{"formula": "amorphous InGaZnO4 (a-InGaZnO4)", "case": "O atom (of a hydroxyl; neighbours In at 2.23 Å (which has 5 O), In at 2.31 Å (6 O), In at 2.34 Å (3 O); H at 0.977 Å; 0.98 Å from the defect) at interstitial H (charge -1; as a hydroxyl; nearest metals In at 2.5 Å, In at 2.5 Å, In at 2.6 Å, Zn at 2.9 Å and Ga at 3.1 Å)", "xc": "DFT (r2SCAN)", "remark": "not checked against measurements; a learned potential made the glass; metals trap two of the electrons, and in HSE06 such forms are almost never as stable as charge +1; includes a lasting rearrangement of the glass; without the cell's charged background, about 0.2 eV higher per unit of positive charge; with the core hole its sign may differ", "initial-state oxygen 1s core-electron binding energy minus its mean value in the film without defects [eV]": 1.43, "initial-state O 1s core-level binding energy shift relative to the same atom in the defect-free structure [eV]": 1.82}